DFT results

Calculations on tantalum(V) bromide (TaBr5) (C2/m) with r²SCAN+rVV10 yield a first-neighbor distance r(Ta–Br) of 2.42 Å.